Calculated properties

| Compound | Space group | Functional | Remark | Magnetic moment [μB per atom] |
|---|---|---|---|---|
| Ba2Cr(BO3)2 | C2/m | r²SCAN+U+rVV10 | - | 0.00 |
| Mo₂BC (molybdenum boron carbide) | Cmcm | r²SCAN | - | 0.00 |
| Cs₂ZrF₆ (caesium hexafluorozirconate) | Pnnm | r²SCAN | - | 0.00 |
| TiCr₂H₆ | Immm | r²SCAN | - | 0.58 |
| BiInSe₂ | R-3m | r²SCAN+rVV10 | - | 0.00 |
| SrMn4As2Te2 | I4/mmm | r²SCAN+rVV10 | - | 0.00 |
| LiIrB | Fddd | GGA-PBE | - | 0.00 |
| CaSc₂ThO₆ | Pmn2₁ | r²SCAN | - | 0.00 |
| CaMg(TeO3)2 | P3m1 | GGA-PBE | - | 0.00 |
| Be3GaAsTe3 | R3m | r²SCAN | - | 0.00 |
| BaCrO₂F | Cmcm | r²SCAN+rVV10 | - | 0.00 |
| ZrNbSi | P4/nmm | r²SCAN | - | 0.00 |
| IrS2 | Pbcn | r²SCAN | - | 0.00 |
| TlNO₂ (thallous nitrite) | P3₁ | GGA-PBEsol | - | 0.00 |
| WSi | I41/amd | GGA-PBE | - | 0.00 |
| Cs₃Cr₂Cl₉ | R3m | r²SCAN+U | the magnetic order is undecided | 0.00 |